Task: estimate the MS-PBEl result for Fe_Co in Ta4RhCo (P4/mcc) (1 in 4).
Answer: DOS within ~0.4 eV of EF 0.868 states/eV per atom

Task: estimate the EV93 result for AgCdInS3 (Cm).
Answer: calculated Eg (direct) 0.830 eV

Q: What does LDA give for the (001) surface of Pt7Ag5 (C2/m) (20.6 Å film)?
A: The electron work function is 5.72 eV.

Q: What does PBEsol+DMFT give for O_F in ordered ReO3-type FeZrF6 (16.7% O)?
A: The max. long-lived d moment (PM state) is 4.770 μB and the largest instantaneous d-shell moment m_inst is 4.792 μB.

Q: What does HSE06 give for a (110) film of Co5Pt4 (about 11 Å thick ({100} on the underlying cubic axes), with Ni for the outermost Co)?
A: The calculated band-gap energy is 0.00 eV.

Task: estimate the r²SCAN result for Ge_As in Pd5CuAs (P4/mmm) (1 in 4).
Answer: cell parameter a 3.955 Å, c-axis lattice parameter 6.793 Å, mean distance between the dopant and its 8 nearest neighbours 2.482 Å and lattice volume change on a per-atom basis -0.094 %

Q: What does PBEsol give for the (110) surface of MnCo4 (I4/m) (11.6 Å film) (remark: doubtful)?
A: The electron work function is 4.49 eV.

Task: estimate the MACE-MPA-0 (machine-learned potential) result for Cr2SbTe6 (P-31m) (remark: not the ground state).
Answer: incompressibility 36 GPa

Q: What does r2SCAN+rVV10 give for neutral Fe_Pt in Fe3Pt (Pm-3n) (32-atom cell)?
A: The DOS within ~0.4 eV of EF is 0.485 states/eV per atom, the spin polarization around the Fermi energy is -45.41 %, the M_tot per cell is 75.45 μB and the maximum site-projected spin moment is 3.064 μB.

Task: estimate the OFR2 result for Ir3Rh2(1 1 0) surface (I4/mmm) (7.6 Å film).
Answer: DOS within ~0.2 eV of EF 1.642 states/eV per atom

Task: estimate the TASK result for Bi2SSe2 (R3m).
Answer: calculated Eg (direct) 1.589 eV

Q: What does PBEsol give for Pt2B (Pnnm)?
A: The lowest optical-branch frequency at the BZ center (negative for an imaginary mode) is 59.58 cm^-1.

Task: estimate the TM result for Cd_Al in YAlGe (I4/mmm) (1 in 10).
Answer: DOS within ~0.4 eV of EF 0.403 states/eV per atom

Task: estimate the r²SCAN result for Zr6Al2P(10-10) surface (P-62m) (6.5 Å film).
Answer: mean NN distance 2.745 Å, extent of the slab's atomic coordinates along the surface normal 4.739 Å and closest atom–atom distance 2.641 Å

Q: What does PBEsol give for Te_Mo (site 1 of 2) in β′-molybdenum trioxide (P21/c) (1 in 8)?
A: The substitution energy is 4.75 eV.

Q: What does r2SCAN+SOC give for Y2AuCuSi2(11-20) surface (P-6m2) (6.3 Å film)?
A: The calculated band-gap energy is 0.00 eV.

Q: What does HSE06 give for VW4Si10(0 0 1) surface (Fmmm) (11.3 Å film)?
A: The DOS within ~0.2 eV of EF is 0.376 states/eV per atom.

Q: What does WC give for N_O (site 2 of 3) in BaSrRhO3 (C2/m) (1 in 18) (remark: doubtful: it includes the strain energy of another functional's geometry)?
A: The substitution energy is 3.92 eV.

Task: estimate the HSE06 result for a (3 1 1)-oriented surface of silver (Ag) (8.6 Å film).
Answer: DOS within ~0.2 eV of EF 0.254 states/eV per atom

Task: estimate the vdW-DF-C09 result for Au_Co (next to 9 Co, 1 Fe and 2 Ni) in FeCo7Ni2 (P-1) (1 in 21).
Answer: DOS within ~0.4 eV of EF 1.129 states/eV per atom, spin polarization around the Fermi energy -58.89 %, M_tot per cell 43.92 μB and maximum site-projected spin moment 2.614 μB

Task: estimate the LDA result for Y6C2NTe3(0 1 0) surface (C2/m) (16.9 Å film) (remark: doubtful: it includes the strain energy of another functional's geometry).
Answer: specific surface energy 1.44 J m⁻²

Task: estimate the LAK result for Pb2SnS2Te(11-20) surface (P-3m1) (4.3 Å film) (remark: doubtful: it includes the strain energy of another functional's geometry).
Answer: specific surface energy 0.09 J m⁻²

Q: What does HSEsol give for the (001) surface of NbVSi (Pnma) (15.7 Å film)?
A: The DOS within ~0.2 eV of EF is 0.397 states/eV per atom.

Q: What does r²SCAN give for neutral V_Te (site 1 of 8) in MgCd5Hg2Te8 (Pm) (32-atom cell)?
A: The DOS within ~0.4 eV of EF is 0.143 states/eV per atom.